DFT results

1. GdPtBi (space group F-43m), Sb substituting for Bi, 1 in 8: DFT (PBE) cell parameter a 6.773 Å, ⟨d_NN⟩ (dopant site, 4-fold coordination) 2.870 Å, change in cell volume per atom -0.690 %
2. NbS2Se2W (space group P-6m2): r²SCAN+rVV10 (remark: doubtful) density of electronic states g(E) within roughly 0.4 eV on either side of the Fermi level 0.365 states/eV per atom
3. rock-salt ZrN (space group Fm-3m), (001) surface, 6.9 Å film: DFT (PBE) electron work function 2.2 eV; vs experiment: ZrN (Fm-3m): work function 3.9 eV
4. (010)-oriented CHf2N surface (space group Pmmn), 9.1 Å thick film: DFT (PBEsol) E_surf 1.8 J m⁻²
5. GeS3Se3Sn5, two-dimensional crystal: DFT (PBE) (remark: doubtful) CBM depth below vacuum 3.4 eV
6. PdTe2 (space group Pa-3): DFT (PBEsol) (remark: doubtful) theoretical HOMO-LUMO energy gap ΔE_HL 0.112 eV
7. O6Pb2TiZr (space group P4mm), neutral O vacancy (VO) (next to 1 Ti), 30-atom host supercell: DFT (PBEsol) mean radial shift ⟨Δr⟩ of the defect's first neighbours (negative if inward) 0.223 Å, largest displacement magnitude among host-lattice atoms 0.223 Å
8. (0001)-oriented K2O surface (space group P-3), 9.1 Å thick film: DFT (PBE) CBM depth below vacuum 1.4 eV
9. Ge3STe2 (space group Cm): SevenNet-0 (machine-learned potential) (remark: doubtful: it relaxed to a cell whose proportions differ from the given one's by over 8%) atomic volume 27 A^3/atom
10. Ag2Sc, (001) thin film, approximately 14 Å thick: DFT (PBEsol) theoretical bandgap 0.0 eV
11. BiS2SbSe, two-dimensional crystal: DFT (PBE) hole effective mass m_h* harmonically averaged over directions 1.761 m_e, ΔE_mix vs. isostructural 2D BiSbS3 and 2D BiSbSe3 4.752 meV/atom
12. HfO8Zr3 (space group Amm2), neutral O vacancy (VO) (site 4 of 6), 24-atom host supercell, chemical potentials taken from the elemental phases: DFT-LDA (remark: doubtful: it includes the strain energy of another functional's geometry) formation enthalpy 6.6 eV
13. (010)-oriented O8TiV3 surface (space group Immm), 9.7 Å thick film: DFT (PBEsol) magnetization M 0.2 Bohr magnetons per atom
14. (110)-oriented SSeZr surface (space group Imma), 5.3 Å thick film: DFT (PBE) E_surf 0.4 J m⁻²
15. AgCu3O2 (space group R-3m): DFT (PBE) K_0 66 GPa
16. (10-10)-oriented Al3As2Ga3PSb3 surface (space group P31m), 6.3 Å thick film: PBEsol+D3 ionization potential (IP) 5.1 eV